Formula & Symmetry & Case & Theory & Remark & Result \\
\hline
hexagonal La2O3(0001) hydroxylated to 10.0 OH groups/nm² & - & O atom (bonded to H and C, and to La of the surface; donating an H bond to O) of intact adsorbed HCOOH, coverage 0.83 per nm² & HSE06 ΔSCF on r2SCAN+rVV10 geometries & not checked against measurements; one of several forms of this termination; the surface is metastable, as it has a lower form; at best metastable, as a reacted form is lower; a bond of the surface opens; a little less sure, as it converged slowly & XPS chemical shift of O 1s vs. O bonded to H and C in the free HCOOH molecule -4.76 eV \\
amorphous SiO2 with an amorphous HfO2 overlayer & - & O atom (bonded to 3 Hf at 2.05 to 2.37 Å; 5.3 Å from the defect's centre; 2.5 Å into the amorphous HfO2 from the interface) at interstitial H (charge -1; 1.8 Å into the amorphous SiO2 from the interface) in a stack & PBEsol ΔSCF on HSE06 geometries & atoms' shifts narrowly missed their lab check; one small model of the interface & ΔBE(O 1s) vs. the interior mean of defect-free amorphous HfO2 -0.02 eV; oxygen 1s chemical shift excluding final-state screening, referred to the average photoemission line inside the amorphous HfO2 film without the defect 0.01 eV; final-state shift ΔE_FS(O 1s) vs. the mean line inside a-HfO2 without the defect -0.03 eV \\
bare monoclinic HfO2(-111) & - & O atom (bonded to C, and to Hf of the surface; O-C 1.27 Å, O-surface Hf 2.20 Å) of intact adsorbed dicobalt hexacarbonyl tert-butylacetylene, coverage 0.76 per nm² & PBEsol ΔSCF on r2SCAN+rVV10 geometries & not checked against measurements; at best metastable, as a reacted form is lower & core-level O 1s binding-energy shift (relative to O bonded to C in gaseous CCTBA) -2.99 eV \\
amorphous HfO2 on amorphous InGaZnO4 & - & O atom (bonded to 3 Hf at 2.03 to 2.24 Å; 2.5 Å from the defect's centre; 3.3 Å into the amorphous HfO2 from the interface) at an O vacancy (charge 0; 1.9 Å into the amorphous HfO2 from the interface) in a stack & r2SCAN ΔSCF on HSE06 geometries & atoms' shifts narrowly missed their lab check; one small model of the interface; includes a wider rearrangement of the stack; atoms move off their sites; the carrier is trapped on other atoms nearby & ΔBE(O 1s) vs. the interior mean of defect-free amorphous HfO2 -0.24 eV \\
monoclinic ZrO2 & - & Nb–F defect pair (Nb_Zr–F_i), charge 0, atom: O with 1 Nb at 1.92 Å and 2 Zr at 2.16 to 2.24 Å, 1.9 Å from the defect & HSE06 ΔSCF on r2SCAN geometries & such values missed their lab check & O 1s BE shift referenced to the same crystallographic site in the pristine host 0.56 eV; O 1s core-level binding energy shift relative to the average over O sites in the perfect crystal 0.31 eV \\
amorphous Ga-Zn oxide (Ga:Zn = 2:1) & - & O atom (neighbours Zn at 1.90 Å (which has 4 O), Zn at 1.92 Å (4 O), Zn at 2.02 Å (5 O), Zn at 2.16 Å (5 O); 3.2 Å from the defect) at interstitial H (charge -1; as H on metal; nearest metals Zn at 1.7 Å, Ga at 1.7 Å, Ga at 3.2 Å, Ga at 3.3 Å and Ga at 3.4 Å) & HSE06 ΔSCF on r2SCAN geometries & not checked against measurements; a learned potential made the glass; usually not the lowest form at this charge; includes a lasting rearrangement of the glass; without the cell's charged background, about 0.2 eV higher per unit of positive charge & ΔE_B(O 1s) with respect to the pristine-film O average -0.62 eV \\
Si(110)–SiO2 interface & - & O atom (bonded to 2 Si at 1.62 Å with an angle of 132°; 3.3 Å from the defect's centre; 2.5 Å into the amorphous SiO2 from the interface) at a Si dangling bond (backed by three Si, a centre of the Pb family) with added F (charge 0; 0.1 Å into the Si from the interface) in a stack & r2SCAN ΔSCF on HSE06 geometries & atoms' shifts narrowly missed their lab check; one small model of the interface & ΔBE(O 1s) vs. the interior mean of defect-free amorphous SiO2 -0.37 eV \\
amorphous In-Ga-O with In:Ga = 1:5 & - & O atom (neighbours Ga at 1.84 Å (which has 4 O), Ga at 1.85 Å (4 O), Ga at 1.97 Å (5 O); 2.57 Å from the defect) at an O vacancy holding one H (charge +1; as H on metal; the missing O was bonded to 3 Ga; nearest metals Ga at 2.0 Å, Ga at 2.1 Å, Ga at 2.2 Å, In at 3.5 Å and In at 3.7 Å) & HSE06 ΔSCF on r2SCAN geometries & not checked against measurements; a learned potential made the glass; without the cell's charged background, about 0.2 eV higher per unit of positive charge & ΔE_B(O 1s) with respect to the pristine-film O average 0.60 eV \\
rutile TiO2 & P42/mnm & Au on Ti's site, charge -3, atom: O with 2 Ti at 1.86 Å and 1 Au at 2.09 Å, 2.1 Å from the defect & r2SCAN ΔSCF & such values missed their lab check & O 1s core-level binding energy shift from the defect-free crystal 0.31 eV; initial-state term of ΔE_B(O 1s) (defective minus perfect crystal) 0.38 eV; screening contribution to the O 1s binding-energy shift with respect to the pristine crystal -0.07 eV \\
amorphous In-Zn-O with In:Zn = 1:3 & - & O atom (neighbours Zn at 1.88 Å (which has 4 O), Zn at 1.91 Å (3 O), Zn at 1.97 Å (4 O); 2.32 Å from the defect) at an O vacancy with one H 3.4 Å away (charge -1; as H on metal; the missing O was bonded to 4 Zn; the metals nearest to the vacant site are In at 1.8 Å, Zn at 1.9 Å, Zn at 1.9 Å, Zn at 2.7 Å and Zn at 3.1 Å) & LAK ΔSCF on r2SCAN geometries & not checked against measurements; a learned potential made the glass; it may ionize in a larger cell; metals trap two of the electrons, and in HSE06 such forms are almost never as stable as charge +1; without the cell's charged background, about 0.2 eV higher per unit of positive charge & ΔE_B(O 1s) with respect to the pristine-film O average -1.38 eV \\
tetragonal SrTiO3 & I4/mcm & Rh on Ti's site, charge -1, atom: O with 1 Ti at 1.88 Å, 1 Rh at 2.00 Å and 4 Sr at 2.68 to 2.84 Å, 2.0 Å from the defect & r2SCAN ΔSCF & such values missed their lab check & O 1s BE shift referenced to the same crystallographic site in the pristine host 0.28 eV; O 1s core-level binding energy shift relative to the average over O sites in the perfect crystal 0.28 eV; O 1s BE shift due to initial-state effects, relative to the same lattice site in the pristine bulk 0.38 eV; final-state contribution to the O 1s core-level shift relative to the same site in the perfect crystal -0.10 eV \\
amorphous Ga-Zn-O with Ga:Zn = 5:1 & - & O atom (neighbours Ga at 1.82 Å (which has 4 O), Zn at 1.91 Å (4 O), Ga at 1.92 Å (5 O)), defect-free, quenched sample 4 & r2SCAN ΔSCF & not checked against measurements; a learned potential made the glass & ΔE_B(O 1s) with respect to the pristine-film O average -0.43 eV \\
C-type (bixbyite) In2O3(111) without adsorbates & - & O atom (bonded to Mo, and to In of the surface) of intact adsorbed MoO2Cl2, coverage 0.56 per nm² & r2SCAN ΔSCF on r2SCAN+rVV10 geometries & not checked against measurements; at best metastable, as a reacted form is lower; less sure, as electrons probably drifted into a level that the hole pulls down & O 1s XPS chemical shift referenced to the O atom bonded to Mo in the free MoO2Cl2 molecule -1.95 eV; final-state contribution to the O 1s core-level shift relative to O bonded to Mo in gas-phase MoO2Cl2 -1.53 eV \\
a-In–Ga–Zn–O with cation ratio In:Ga:Zn = 3:2:1 & - & O atom (neighbours In at 2.02 Å (which has 4 O), In at 2.07 Å (5 O), In at 2.19 Å (5 O); 2.58 Å from the defect) at an O vacancy (charge +2; the missing O was bonded to 4 In; nearest metals In at 2.3 Å, In at 2.5 Å, In at 2.6 Å, In at 2.9 Å and In at 3.2 Å) & r2SCAN ΔSCF & not checked against measurements; a learned potential made the glass; without the cell's charged background, about 0.2 eV higher per unit of positive charge & ΔE_B(O 1s) with respect to the pristine-film O average 0.38 eV \\
amorphous Ga-Zn-O with Ga:Zn = 1:5 & - & O atom (neighbours Ga at 1.91 Å (which has 5 O), Zn at 1.93 Å (4 O), Zn at 2.05 Å (4 O), Zn at 2.08 Å (4 O); 2.76 Å from the defect) at interstitial H (charge -1; as H on metal; nearest metals Zn at 1.6 Å, Ga at 2.6 Å, Zn at 2.7 Å, Zn at 3.0 Å and Ga at 3.0 Å) & r2SCAN ΔSCF & not checked against measurements; a learned potential made the glass; usually not the lowest form at this charge; includes a lasting rearrangement of the glass; without the cell's charged background, about 0.2 eV higher per unit of positive charge & ΔE_B(O 1s) with respect to the pristine-film O average 0.19 eV \\
Al2O3/4H-SiC(0001) & - & O atom (bonded to 3 Al at 1.75 to 1.94 Å; 3.4 Å from the defect's centre; 5.0 Å into the amorphous Al2O3 from the interface at the C face (000-1) of 4H-SiC) at an O vacancy (charge 0; 5.3 Å into the amorphous Al2O3 from the interface at the C face (000-1) of 4H-SiC) in a stack & r2SCAN ΔSCF on HSE06 geometries & atoms' shifts narrowly missed their lab check; one small model of the interface & XPS binding-energy shift of O 1s from the same atom's defect-free value -0.46 eV \\